Computed values

- bare Ru(0001), reaction Ru(cymene)(chd) → C16H21Ru* + H* (by C-H scission; Ru(cymene)(chd) = (1,3-cyclohexadiene)(p-cymene)ruthenium) at a full inhibitor layer of aniline (bound by aniline → C6H6N* + ½ H2; 1.9 per nm²), less one molecule per cell,, 1.57 nm² cell: r2SCAN+rVV10 (remark: not checked against measurements) ΔE$_{rxn}$ (separated reactants → adsorbed products) -2.61 eV
- amorphous SiO$_2$ surface with an OH density of 4.1 nm⁻², reaction O-H* + O-Ru(C5H5)* → (O)2Ru* + CpH (later ligand exchange; following O-H* + RuCp2 → O-Ru(C5H5)* + CpH; the grafted Ru is bonded to one O and one OH of the surface), 1.45 nm² cell: r2SCAN+rVV10 (remark: not checked against measurements; one patch of a glass that a learned potential made) E$_{rxn}$ to the isolated products, best site sampled 3.42 eV
- reaction Ru(EtCp)* + H* → Ru* + EtCpH* on Ru/Si-terminated CsCl-type RuSi(110), EtCpH: 1-ethylcyclopentadiene: rev-vdW-DF2 (remark: this method puts whole depositions too far uphill) energy of reaction with all species adsorbed separately 1.45 eV
- surface reaction Al(N(CH$_3$)$_2$)3(ads) + TaF$_5$(ads) → Al(N(CH$_3$)$_2$)3F(ads) + TaF$_4$(ads) on Al-terminated Al$_3$Ta(110): RPBE//rev-vdW-DF2 (remark: this method puts whole depositions too far uphill) energy of reaction with all species adsorbed separately 0.03 eV
- reaction Mo(EtCp)* → Mo(cyclo[C(CH2CH2)CHCHCHCH])* + H* on Mo(110): RPBE//rev-vdW-DF2 (remark: this method puts whole depositions too far uphill) energy of reaction with all species adsorbed separately -0.13 eV
- Cu (111), bare, reaction C2H3O2* → C2H3O* + O* at a full inhibitor layer of acetic acid (bound by AcOH → C2H3O2* + ½ H2; 6.7 per nm²), 1.48 nm² cell: RPBE//r2SCAN+rVV10 (remark: r2SCAN+rVV10 missed its lab check on layers' densities and losses; the products may lie far above their lowest places) ΔE$_{rxn}$ (adsorbed products) 2.71 eV
- H-covered AlN(0001), reaction Mg(C5H5)2(g) + H* → MgC5H5* + C5H6(g) (exchange with a surface group; the molecule's C atom bonds to the surface group's H atom, and the rest of the molecule stays on the surface) at a surface Al atom, H on three top atoms in four, 1.00 nm² cell: rev-vdW-DF2//r2SCAN+rVV10 (remark: not checked against measurements; the product isn't quite the equation's) E(adsorbed products) − E(separated reactants), before desorption -2.44 eV
- *SiSiSi → *Si$_2$ + *Si over Rh(211): rev-vdW-DF2 (remark: not checked against measurements; an adsorbate's atoms are at most weakly bonded to each other) energy of reaction with all species adsorbed separately -0.26 eV
- a-Si$_2$N$_2$O (NH$_2$: 1.7 nm⁻², OH: 3.4 nm⁻², NH: 3.4 nm⁻²), reaction O-H* + HfCp(NMe2)3 → O-Hf(C5H5)(NMe2)2* + HNMe2 (HfCp(NMe2)3 = (cyclopentadienyl)tris(dimethylamido)hafnium), 1.18 nm² cell: r2SCAN+rVV10 (remark: not checked against measurements; its edge-sharing tetrahedra may be unusually reactive; one patch of a glass that a learned potential made; the slab has a lower form) ΔE$_{rxn}$ (separated reactants → adsorbed products) -1.96 eV, overall reaction energy, separated reactants to separated products -1.54 eV, desorption energy of the gaseous by-product 0.43 eV
- the reaction SiBrCH3* → SiCH3* + Br* on Si-terminated tetragonal MoSi2(112): optB88-vdW//rev-vdW-DF2 (remark: not checked against measurements; the surface itself rearranges) energy of reaction with all species adsorbed separately -0.22 eV
- the reaction Al(CH3)F2* → AlF2* + CH3* on Al/Co-terminated CoAl(110): rev-vdW-DF2 (remark: this method puts whole depositions too far uphill) energy of reaction with all species adsorbed separately -0.30 eV
- bare C54-TiSi2(001), reaction MoO2Cl2 → MoOCl2* + O* at a full inhibitor layer of pyridine (bound by pyridine → C5H4N* + H*; 3.8 per nm²), 1.57 nm² cell: rev-vdW-DF2//r2SCAN+rVV10 (remark: not checked against measurements; the slab has a lower form) ΔE$_{rxn}$ (separated reactants → adsorbed products) -1.88 eV
- Si(001)-2x1:Cl, reaction SiH3(g) + Cl* → SiH3Cl(g) (abstraction by a radical) at a surface Ge atom next to Si, 2.36 nm² cell: HSE06-D3(BJ)//r2SCAN+rVV10 with a CCSD(T) cluster correction (remark: not checked against measurements) reaction energy ΔE, separated reactants → separated products -1.07 eV, E(adsorbed products) − E(separated reactants), before desorption -1.38 eV, desorption energy of the gaseous product 0.30 eV
- hydroxylated monoclinic ZrO2(-111), with 4.5 bridging OH per nm², reaction O-H* + Ru(EtCp)2 → O-Ru(EtCp)* + EtCpH (Ru(EtCp)2 = bis(ethylcyclopentadienyl)ruthenium) at a full inhibitor layer of butanethiol (bound by BuSH + OH* → C4H9S* + H2O; 3.0 per nm²), less one molecule per cell,, 1.33 nm² cell: r2SCAN+rVV10 (remark: not checked against measurements; other bonds change too) ΔE$_{rxn}$ (separated reactants → adsorbed products) 1.33 eV, overall reaction energy, separated reactants to separated products 1.17 eV
- the reaction PH* → H* + P* on Al/Ir-terminated IrAl(110): r2SCAN+rVV10//rev-vdW-DF2 (remark: not checked against measurements) energy of reaction with all species adsorbed separately -0.58 eV
- SiIN(CH$_3$)$_2$* → SiN(CH$_3$)$_2$* + I* on the Si-terminated Mo$_3$Si(110) surface: optB88-vdW//rev-vdW-DF2 (remark: not checked against measurements) energy of reaction with all species adsorbed separately 0.07 eV
- bare Ir(111) facet, reaction Me* → CH2* + H* (ligand's decomposition on a metal; following CH4 → Me* + H), 1.02 nm² cell: rev-vdW-DF2//r2SCAN+rVV10 (remark: not checked against measurements) energy of the products relative to the reactants 0.05 eV
- conversion of the SiI$_3$OC(CH$_3$)(CHC(CH$_3$)(O)) adsorbate to acetylacetonate and SiI$_3$ adspecies at the Si-terminated (111) face of NiSi$_2$, acac: acetylacetonate: RPBE//rev-vdW-DF2 (remark: not checked against measurements; a lower, chelated state may have been missed) energy of reaction with all species adsorbed separately -0.44 eV
- wurtzite CoO(0001) with 5.7 bridging OH per nm² (a model of cobalt's native oxide), reaction Ru(EtCp)2 → C14H17Ru* + H* (by C-H scission, and then H2O leaves to the gas; Ru(EtCp)2 = bis(ethylcyclopentadienyl)ruthenium) at a full inhibitor layer of acetylacetone (enol) (bound by Hacac + OH* → C5H7O2* + H2O; 2.8 per nm²), 1.40 nm² cell: optB88-vdW//r2SCAN+rVV10 (remark: not checked against measurements; other bonds change too; this method nearly closes the oxide's gap) ΔE$_{rxn}$ (separated reactants → adsorbed products) 1.14 eV, overall reaction energy, separated reactants to separated products 1.96 eV
- amorphous SiBCN containing 8 atomic percent hydrogen (modeled as Si$_{28}$B$_{24}$N$_{54}$C$_8$H$_{10}$), reaction B-N + HF → B-F + H-N of one molecule with one B-N bond, at one 1.44 Å bond picked for a low transition state, with the attacked B bonded to 3 N, and the leaving N to 1 H, 1 B and 1 Si at angles of 116° and 118° to the bond: rev-vdW-DF2 on r2SCAN+rVV10 geometries (remark: the same calculation in r2SCAN+rVV10 missed its lab check on reaction energies; the glass is a bond-switching model; this glass's gap and easiest reactions may be those of defects; the attacked bond doesn't fully break) reaction energy relative to the gas-phase molecule and the pristine glass (negative = exothermic) -1.03 eV
- reaction Hf(HN(CH3)2)(N(CH3)2)2(NH)* → Hf(N(CH3)2)2(NH)* + HN(CH3)2* on Hf/N-terminated HfN(100): r2SCAN+rVV10//rev-vdW-DF2 (remark: this method puts whole depositions too far uphill; the program warned about an electronic state) energy of reaction with all species adsorbed separately -0.01 eV
- transfer of one oxygen atom from adsorbed MoO$_2$Br to the Mo/N-terminated β-Mo$_2$N(001) surface to leave adsorbed MoOBr: RPBE//rev-vdW-DF2 (remark: this method puts whole depositions too far uphill) energy of reaction with all species adsorbed separately 0.41 eV
- the reaction TaBr2* → TaBr* + Br* on N-terminated ε-TaN(10-11): rev-vdW-DF2 (remark: this method puts whole depositions too far uphill) energy of reaction with all species adsorbed separately -0.38 eV
- splitting of molecularly adsorbed P2 into 2 P adatoms on the Si-terminated (112) facet of tetragonal-phase WSi$_2$: RPBE//rev-vdW-DF2 (remark: not checked against measurements; the surface itself rearranges) energy of reaction with all species adsorbed separately -0.31 eV